DFT results

We ran r2SCAN on r2SCAN+rVV10 geometries on a substrate-free HfO2 film with a thickness of 6 cation layers, cut parallel to the (100) plane of the polar Pca21 crystal (polar axis [001], bare (1×2) slab, 2 La on Hf sites and 1 oxygen vacancy per 51 Å², dopants in the topmost cation layer) (remark: not checked against measurements; the doped film is only metastable) and found that its solution energy (taking up hexagonal La2O3 and giving off monoclinic HfO2) is -0.529 eV per La and its change on doping in the vacuum-level step (face near the dopants minus far face) is -2.12 eV.
We ran PBEsol on r2SCAN+rVV10 geometries on a vacuum-separated Hf0.5Zr0.5O2 (-111) slab containing 6 cation layers and constructed from the monoclinic structure (space group P21/c) (Hf and Zr in alternate planes, bare, doped with 2 La for Hf and 1 O vacancy per 44 Å² cell, dopants in the second cation layer) (remark: not checked against measurements; includes a move of the O vacancy to the surface) and found that its solution energy (taking up hexagonal La2O3 and giving off monoclinic HfO2) is 0.528 eV per La and its change on doping in the vacuum-level step (face near the dopants minus far face) is -0.07 eV.
We ran PBEsol on r2SCAN+rVV10 geometries on an unsupported 6-cation-layer ZrO2 (101) slab cleaved from the tetragonal P42/nmc phase (indexed on a 3.6 × 3.6 × 5.2 Å cell, bare, doped with 1 La for Zr and 1 interstitial H per 45 Å² cell, dopants in the outermost cation layer) (remark: not checked against measurements) and found that its solution energy (taking up hexagonal La2O3 and H2O and giving off monoclinic ZrO2) is -2.198 eV per La and its change on doping in the vacuum-level step (face near the dopants minus far face) is -1.15 eV.